Computed values

Task: estimate the r2SCAN result for a neutral O interstitial in Ag2GaAl6 in C2/m (27-atom cell, from the pure elements).
Answer: defect formation enthalpy ΔHf -3.66 eV

Q: What does LDA give for a neutral Sn vacancy (site 2 of 2) in SnSi5 in P3m1 (36-atom cell, Sn-rich) (remark: doubtful: it includes the strain energy of another functional's geometry)?
A: The defect formation enthalpy ΔHf is 0.91 eV.

Task: estimate the PBEsol result for a neutral Te vacancy (site 1 of 2) in CsCrTe2 in R3m (28-atom cell, from the pure elements).
Answer: defect formation enthalpy ΔHf 2.37 eV

Task: estimate the TM result for a neutral As antisite on the Sb site (site 1 of 3) in In3AlAsSb3 in P3m1 (32-atom cell, from the pure elements) (remark: doubtful: it includes the strain energy of another functional's geometry).
Answer: defect formation enthalpy ΔHf -0.24 eV

Q: What does PBEsol give for a neutral Sc antisite on the La site in La-Sc-Al compound LaScAl2 in Fm-3m (64-atom cell, from the pure elements)?
A: The defect formation enthalpy ΔHf is -0.03 eV.

Q: What does SG4 give for a neutral vacant In site (12-fold site) in Pd-In compound Pd5In6 in C2/m (33-atom cell, Pd-rich) (remark: doubtful: it includes the strain energy of another functional's geometry)?
A: The defect formation enthalpy ΔHf is 0.75 eV.

Q: What does PBEsol give for a neutral Ba interstitial in Ba2CaAu in R3m (28-atom cell, from the pure elements) (remark: doubtful: the cell, or its vacuum, may be too small for this result)?
A: The defect formation enthalpy ΔHf is -0.15 eV.

Task: estimate the vdW-DF-cx result for a neutral vacant Mg site (next to 4 Mg and 12 Zn) in Mg-Ru-Zn compound Mg3RuZn8 in P3m1 (36-atom cell, from the pure elements) (remark: doubtful: it includes the strain energy of another functional's geometry).
Answer: defect formation enthalpy ΔHf 2.06 eV